DFT results

Task: estimate the r2SCAN meta-GGA result for a Ga atom (bonded to 4 O and 1 H; to 4 O without the defect; 1.62 Å from the defect) at an O vacancy holding two H (charge 0; as two H on metals; the missing O was bonded to 3 Ga; nearest metals Ga at 1.6 Å, Ga at 2.1 Å, Ga at 2.4 Å, In at 3.3 Å and Ga at 3.4 Å) in amorphous In-Ga oxide (In:Ga = 1:1) (remark: not checked against measurements; a learned potential made the glass; includes a lasting rearrangement of the glass; with the core hole its sign may differ).
Answer: initial-state Ga 1s binding-energy shift (relative to its element's mean in the defect-free film) 0.17 eV and initial-state Ga 1s binding-energy shift (relative to the same atom without the defect) 0.26 eV

Task: estimate the HSE06 on r²SCAN geometries result for a Ga atom (neighbours O at 1.88, 1.93, 1.93 and 1.94 Å; H at 1.68 Å; nearest metal Ga at 3.05 Å; 1.68 Å from the defect) at an O vacancy holding one H (charge -1; as H on metal; the missing O was bonded to 1 In, 2 Ga and 1 Zn; nearest metals Zn at 1.9 Å, Ga at 1.9 Å, In at 2.5 Å, Ga at 2.9 Å and Ga at 3.1 Å) in non-crystalline InGaZnO₄ (remark: such values missed their lab check; a learned potential made the glass; it may ionize in a larger cell; metals trap two of the electrons, and in HSE06 such forms are almost never as stable as charge +1; includes a lasting rearrangement of the glass).
Answer: quadrupole coupling C_Q of ⁷¹Ga 17.0 MHz and field-gradient asymmetry η 0.03

Q: What does optB86b-vdW on r²SCAN geometries give for dissolved Pd in RuSi [Pm3̄m] (chemical potentials bounded by the elemental phases or spontaneous vacancy formation, competing compounds not considered) (remark: not checked against measurements)?
A: The equilibrium activation energy of diffusion as an interstitial, from its most stable site (Ru-rich) is 6.60 eV and the equilibrium activation energy of diffusion as an interstitial, from its most stable site (Si-rich) is 7.20 eV.

Task: estimate the HSE06 (partly with r²SCAN force constants) + T-matrix and Boltzmann transport result for barium incorporated on the gallium sublattice (BaGa) in monoclinic Ga₂O₃ (Ga_tet site, net charge -1, defect conc. 1E20/cm³, temperature 300 K, relaxation-time approx., excluding free-carrier scattering) (remark: the same calculation in r2SCAN missed its lab check on dopants that give free carriers; the defect's scattering is probably a little low).
Answer: phonon frequency (below which 50% of the heat is carried) 2.3 THz and phonon mean free path (below which 50% of the heat is carried) 27 nm

Task: estimate the PBE0-D3(BJ)//ωB97X-D3(BJ) result for the protonolysis reaction NbCl₅ + CH₃C(O)OH → Nb(CH₃C(O)O)Cl₄ + HCl in the gas phase (remark: the same calculation in ωB97M-V missed its lab check on transition metals' reaction enthalpies).
Answer: reaction enthalpy at 298 K -20.8 kJ/mol

Task: estimate the r²SCAN+rVV10 result for the reaction O-H* + GaCl3 → O-GaCl2* + HCl (first ligand exchange) on hydroxylated (111) surface of bixbyite-type In₂O₃, bearing 3.4 bridging OH groups per square nanometre (1.78 nm² simulation cell) (remark: not checked against measurements).
Answer: adsorption energy before reaction (negative if bound) -2.73 eV

Q: What does RPBE on r²SCAN geometries give for P_Ta substitutional defect in amorphous Ni₅₀Ta₅₀ (mean across local environments, one per site) (remark: not checked against measurements; a learned potential made the glass; only 2 sites gave a value)?
A: The substitution energy (against bulk P and bulk Ta) is -1.13 eV.

Q: What does r2SCAN meta-GGA give for an O atom (bonded to 1 In and 4 Zn; 3.13 Å from the defect) at an O vacancy (charge +2; the missing O was bonded to 2 In and 1 Zn; nearest metals Zn at 2.4 Å, Zn at 2.6 Å, In at 2.7 Å, In at 3.0 Å and In at 3.1 Å) in In-Ga-Zn oxide (amorphous, 2:1:3 metal atomic ratio) (remark: such values missed their lab check; a learned potential made the glass)?
A: The quadrupole coupling C_Q of ¹⁷O is -1.90 MHz and the field-gradient asymmetry η is 0.34.

Q: What does transition-state theory on RPBE//r²SCAN+rVV10 give for the reaction SiH2Cl* → SiH2* + Cl* (decomposition of an adsorbed fragment; the group's Cl moves to a surface Ge atom that is three or more bonds from its site, and its Si atom bonds to a surface Ge atom that is two bonds from its site) at the two atoms of one dimer (Ge-SiH2Cl and Ge-Cl) on otherwise adsorbate-free Ge(001)-(2×1) (2.56 nm² simulation cell) (remark: r2SCAN+rVV10 missed its lab check on barriers; a higher saddle may lie on the way; a state with two lone dangling bonds may have a lower, spin-polarized form; other bonds change too; the reference surface relaxed to a lower form)?
A: The log10 of the rate constant of crossing the barrier in s⁻¹ (300 °C) is -0.3 and the log10 of the rate constant of crossing the barrier in s⁻¹ (400 °C) is 1.5.

Q: What does transition-state theory on r²SCAN+rVV10 give for the reaction Ge-Se + NH3 → Ge-NH2 + H-Se of one molecule with one Ge-Se bond in glassy GeSe (one typical 2.4 Å bond, attacked Ge coordination: 2 Se + 2 Ge, leaving Se coordination: 2 Ge, angle at leaving Se: 94°) (remark: not checked against measurements; a learned potential made the glass; other bonds change too; a higher saddle may lie on the way; no tunnelling or back reaction)?
A: The log10 of the prefactor in s⁻¹ (including the zero-point term, 900 °C) is 13.6.

Task: estimate the r²SCAN+rVV10 result for Al:HfO₂ in the antipolar Pbca phase, 12.5 cation% Al, with compensating V_O on 3.12% of O sites (in-plane lattice fixed to the polar phase's (111) plane at -2% biaxial strain, most stable orientation of this phase, one Hf₂₈Al₄O₆₂ special quasirandom structure).
Answer: volume per cation site 31.76 Å³ and mean in-plane stress (positive if tensile) -3.9 GPa

Q: What does RPBE on PBEsol geometries give for Sb on W's site at the ⟨100⟩ edge dislocation in W [Im3̄m] (Burgers vector b = ⟨100⟩, ξ = ⟨011⟩, glide on (011), linear defect density of 1 per 8.9 Å) (remark: the same calculation in r2SCAN missed its lab check)?
A: The binding energy to the dislocation (positive if they attract) is 2.24 eV.